Calculated properties

| Compound | Space group | Functional | Field gradient Vzz (Na) [×10²¹ V/m²] | Field gradient's asymmetry (Na) | Quadrupole coupling size (Na) [MHz] | Highest NQR line (Na) [MHz] | Field gradient Vzz (Ni) [×10²¹ V/m²] | Field gradient's asymmetry (Ni) |
|---|---|---|---|---|---|---|---|---|
| monoclinic FeNi2Na2O6 | C2/m, #12 | r²SCAN+U | -1.24 | 0.05 | 3.11 | 1.56 | -1.46 | 0.93 |